formula & symmetry & system & theory & remark & result \\
\hline
dissociation of adsorbed C2 into 2 C adatoms on Al-terminated Ni2Al3(10-11) & - & - & harmonic transition-state theory on r2SCAN+rVV10//rev-vdW-DF2 & the same calculation in rev-vdW-DF2 missed its lab check on barriers; the saddle has no imaginary mode on a rigid slab; a much lower path may exist & log10 of the forward rate constant in s⁻¹ at 200 °C -8.2; log10 of the forward rate constant in s⁻¹ at 300 °C -4.6; log10 of the forward rate constant in s⁻¹ at 400 °C -2.0; lg(k_rev/s⁻¹) at 300 °C, site-normalised, unit coverages -19.2 \\
bare monoclinic ZrO2 (-111) slab & - & gain peak (mostly the antisymmetric deformation of CH3 bonded to Si) in the infrared difference spectrum (after less before, reacting groups only, field normal to the surface, 20 cm-1 line width) of the step SiMe3(NMe2) → SiMe3* + NMe2*, cell covering 1.3 square nanometres & r2SCAN+rVV10 & such values missed their lab check in r2SCAN+rVV10; the product may have lower forms & harmonic frequency 1453 cm⁻¹ \\
disilicon dinitride oxide & Cmc21 & Al_Si–P_Si complex, ground-state structure at each charge state q & HSE06 hybrid DFT & not checked against measurements & relaxation volume of the defect with charge 0 1.6 Å3; slope of the defect formation energy versus biaxial strain in the (001) plane (tensile positive) for charge state 0 -34 meV/%; slope of defect formation energy vs. axial tensile strain, uniaxial stress in the [100] direction, q = 0 -22 meV/% \\
gaseous AlMe2(vinyl) & - & name: dimethyl(vinyl)aluminium & G0W0@ωB97X-D3(BJ)//ωB97X-D3(BJ) & not checked against measurements & ionisation energy of occupied level 8, counted from the highest, degenerate levels grouped 21.8 eV; ionisation energy of occupied level 9, counted from the highest, degenerate levels grouped 23.9 eV \\
gas-phase conversion of Sn(CH3O)Cl to Sn(CH3O)2 via protonolysis by CH3OH with release of HCl & - & - & ωB97X-D3(BJ) & - & ΔSr(T = 298 K, P = 1 bar) -16.7 J/(mol K); ZPE correction to ΔH_rxn -11.3 kJ mol⁻¹ \\
a-Ga-Zn-O (cation ratio Ga:Zn = 1:2) & - & O atom (bonded to 4 Zn; 2.68 Å from the defect) at an O vacancy holding one H (charge -1; as H on metal; the missing O was bonded to 1 Ga and 3 Zn; nearest metals Zn at 1.3 Å, Ga at 1.7 Å, Zn at 2.0 Å, Zn at 2.1 Å and Zn at 3.2 Å) & r2SCAN meta-GGA & not checked against measurements; a learned potential made the glass; it may ionize in a larger cell; metals trap two of the electrons, and in HSE06 such forms are almost never as stable as charge +1; without the cell's charged background, about 0.2 eV higher per unit of positive charge; with the core hole its sign may differ & O 1s binding energy shift without final-state effects, relative to the O average in the defect-free film -0.36 eV; defect-induced initial-state shift in the O 1s binding energy of the same atom -0.49 eV \\
ion-pair channel of gas-phase Co(CO)(NO)(py) under electron impact, e⁻ + Co(CO)(NO)(py) → Co(CO)(NO)⁻ + C5H5N•⁺ + e⁻ & - & py: pyridine & ωB97M-V//ωB97X-D3(BJ) & not checked against measurements; spin-contaminated & thermodynamic threshold energy at 0 K 8.88 eV \\
hydroxylated m-HfO2(-111) surface with terminal OH, bridging OH and H2O coverages of 2.3, 2.3 and 2.3 nm⁻² & - & C atom (bonded to 2 H, O and C) of intact adsorbed EtOH, adsorbed at a surface density of 0.76 × 10¹⁴ per cm² & r2SCAN ΔSCF on r2SCAN+rVV10 geometries & not checked against measurements & ΔEB C 1s (ref. C bonded to 2 H, O and C in gaseous EtOH) -0.38 eV; initial-state part of the C 1s shift (relative to C bonded to 2 H, O and C in gaseous EtOH) 0.93 eV; final-state (screening) part of the C 1s shift (relative to C bonded to 2 H, O and C in gaseous EtOH) -1.31 eV \\
a Si vacancy near the interface of HfO2 on Si(001) & - & 1.6 Å into the Si from interface 2, the lower (001) face of Si against HfO2, at a site bonded to 4 Si & TASK & one site in one model; a nearby site is lower; a lower state of another sort isn't counted; includes a wider rearrangement of the stack; not converged with the cell's size; a charge may be bound only by the small cell; the same calculation in HSE06 missed its lab check & U_eff = E(q+1) + E(q−1) − 2E(q) at q = -1 0.92 eV \\
Au at the Cu(111)/TaN(0001) coincidence interface with Ta-terminated WC-type TaN & - & areal solute density 1/0.66 nm⁻², commensurate 4:3 surface cells, θ = 30°, ε(TaN) = -0.6%, -0.6% & DFT (PBEsol) & the same calculation in r2SCAN missed its lab check; an idealized interface, with no sites tried inside the TaN; the conductor would break within itself first & Rice-Wang strengthening energy per solute atom (positive = strengthening, negative = embrittling), solute remaining on the Cu surface -0.51 eV \\
Ru diffusion along the Σ7 (321)[-111] symmetric tilt grain boundary in fcc Rh & - & - & RPBE & the same calculation in r2SCAN missed its lab check; not relaxed in its magnetic state & ΔE for moving the solute from its most stable bulk Rh site to the segregation site (negative = downhill) -0.04 eV \\
clean (110)-oriented GaSb surface & - & reaction Ga(C2H5)3(g) → Ga(C2H5)2* + C2H5* (dissociative adsorption; Ga(C2H5)2 goes to the Sb atom and C2H5 to the Ga atom) at two bonded surface atoms (bare Ga and bare Sb), cell cross-section 1.58 nm² parallel to the surface & transition-state theory on r2SCAN+rVV10 & this method missed its lab check on barriers & log₁₀ of the first-order rate constant for reaction from the adsorbed state, in s⁻¹, at 400 °C 9.6; log₁₀ of the first-order rate constant for reaction from the adsorbed state, in s⁻¹, at 550 °C 10.0; log₁₀ of the first-order rate constant for reaction from the adsorbed state, in s⁻¹, at 700 °C 10.3 \\
α-cristobalite SiO2(101) with 4.9 single silanols per nm² & - & band of the antisymmetric C-H stretch of CH3 bonded to N (the lower in wavenumber of 2 such; 5 modes per cell) at the reacting site after the step Zr-O-H* + Hf(NMe2)4 → Zr-O-Hf(NMe2)3* + HNMe2 (earlier: ZrCl4 binds at O-H and loses Cl as HCl, then H2O replaces the grafted group's Cl with OH, releasing HCl (three times)), 1.6 nm² cell & r2SCAN+rVV10 & such values missed their lab check in r2SCAN+rVV10; the product may have lower forms & lowest harmonic frequency in the band 2966 cm⁻¹; highest harmonic frequency in the band 2993 cm⁻¹ \\
PtF6 adsorbed on Si-terminated PtSi(011) (axes b < a < c) with 5.7 I per nm² adsorbed beforehand & - & 1.58 nm² of surface per periodic cell & rev-vdW-DF2 & the surface itself rearranges; includes a transfer of charge that depends on the cell, and is probably overstated; an adsorbed state may be short-lived; only a state on top of the layer, and a chemisorbed one may have been missed & longest intra-adsorbate Pt-F bond length 1.97 Å \\
Ge–H bond of Ge(GeH3)3–H, a germanium cluster model, cleaved by OH⁻ with N(CH3)4⁺ in water & - & 3 extra explicit H2O, [preassociated etchant] = 1 M, direct route, no adduct & ωB97M-V/SMD//B3LYP-D4 & this method missed its lab check; no saddle was found, so a constrained structure stands in for it & electronic energy of transition state 1 (Ge–H → Ge–O exchange) vs. separated reactants 65.5 kJ mol⁻¹ \\
clean β-Ga2O3(010) slab & - & C atom (in C4H10AlO; bonded to H, O and 2 C) of reacted AlMe2(OiPr) (split into C4H10AlO (on Ga and O) and CH3 (on Ga)), adsorbed at a surface density of 0.73 × 10¹⁴ per cm² & PBEsol ΔSCF on r2SCAN+rVV10 geometries & its lab check passed, but had no case like this; the surface is metastable, as it has a lower form; other products may be lower & C 1s binding energy (referenced to the vacuum level of the adsorbate-free surface, calibrated to one measured line) 291.93 eV \\
HZO & Pc & Sr_Hf center, polar orthorhombic phase, Hf and Zr in alternate (001) planes, charge -1, spin 1/2, about C1 symmetry, nucleus: Hf with 7 O at 2.03 to 2.26 Å, 2.08 Å from the atom with the most spin & PBEsol on HSE06 geometries & this charge is never the stable one & ∫(ρ↑ − ρ↓) dV over the atom's Voronoi cell -0.009 electrons \\
P6₃mc phase of ZnO with 2.08% of its zinc atoms replaced by germanium (8.8×10²⁰ cm⁻³) & - & non-SOC calculation, ordered array of charge-neutral dopants, undoped r2SCAN cell parameters, dopant point group 3m & LAK on r2SCAN geometries & the same calculation in HSE06 missed its lab check; the Fermi level is uncertain & Fermi level position with respect to the valence band edge (EF − Ev) 2.778 eV; increase in the optical gap ΔEg,opt 1.494 eV \\
SiH2I2* → SiHI2* + H* elementary reaction on Si-terminated IrSi ((011) facet, axes b < a < c) with an F precoverage of 5.1 per nm² & - & 1.57 nm² of surface per periodic cell & rev-vdW-DF2 & not checked against measurements; it may split as it lands & reaction energy with each species adsorbed separately -1.72 eV \\
the gas-phase dissociative electron attachment e⁻ + Sc(NMe2)2(OH) → Sc(NMe2)2 + OH⁻ & - & - & ωB97M-V//ωB97X-D3(BJ) & not checked against measurements & thermodynamic threshold energy at 0 K 3.89 eV \\
Zn_Hf near the a-HfO2/a-InGa3Zn2O8 interface & - & distance to interface 2 = 1.3 Å, in a-HfO2, O coordination number 6 & HSE06 hybrid DFT & one site in one model; involves a charge at which the stack's own anions bond to each other; not converged with the cell's size; a broken-symmetry spin state; this method missed its lab check & U_eff = E(q+1) + E(q−1) − 2E(q) at q = +1 -2.03 eV \\
HCl-covered Si(111)-(2×2) adatom–rest-atom reconstruction (5.9 HCl per nm², starting from the bare surface) & - & simulation cell with a 1.53 nm² cross-section parallel to the surface & r2SCAN+rVV10 & a rebuilt layer, which a real surface needn't reach & ⟨q_Bader⟩ before modification, surface Si sites taking up 1 added H 0.03 e; mean net atomic charge (Bader) after modification, surface Si with 1 added H neighbours 0.74 e; mean d(Si–Si) of intact back bonds, pre-modification, surface Si receiving 1 added H 2.383 Å; average backbond length to Si after the modification for surface Si bound to 1 of the added H (intact backbonds only) 2.344 Å \\
Si–O bond cleavage by aqueous H2PO4⁻ in the low-k organosilicate cluster model Si(CH3)2(OH)-OSiH3 & - & associative pathway, 3 additional explicit waters, etchant concentration 1 mol/L & PBE0-D3(BJ)/SMD//B3LYP-D4 & this method missed its lab check; in ωB97M-V/SMD it lies below a neighboring minimum, so is no barrier from that side & activation free energy ΔG‡ from the isolated reactants to TS1 at 25 °C (H transfer with formation of the Si-O bond) 89.3 kJ mol⁻¹ \\
reaction MoH2Cp2* → MoHCp2* + H* on Mo(321) precovered with 10.8 H per nm² & - & 1.67 nm² of surface per periodic cell & harmonic transition-state theory on optB88-vdW//rev-vdW-DF2 & the same calculation in rev-vdW-DF2 missed its lab check on clean surfaces' barriers; an adsorbate's ring lies on the surface, and has nearly left its metal; may be too fast, as any rise to the separated fragments isn't counted & log10 of the forward rate constant in s⁻¹ at 200 °C 12.1; log10 of the forward rate constant in s⁻¹ at 300 °C 12.2; log10 of the forward rate constant in s⁻¹ at 400 °C 12.2 \\